Calculated properties

Formula & Symmetry & System & Functional & Remark & Binding energy to the dislocation (positive if they attract, Fermi level 0.1 eV above the valence band) [eV] & Binding energy to the dislocation (positive if they attract, Fermi level 0.98 eV above the valence band) [eV] \\
\hline
cubic Si & Fd-3m, no. 227 & substitutional S on the Si site at the 90° Shockley partial dislocation, Burgers vector 1/6⟨112⟩, line along ⟨110⟩, glide plane (111), core structure: glide set, with the single-period reconstruction, one defect per 15.4 Å of line & HSE06 on r²SCAN geometries & the same calculation in r2SCAN missed its lab check; the clean core has a lower form, which was corrected for & 0.85 & 1.81 \\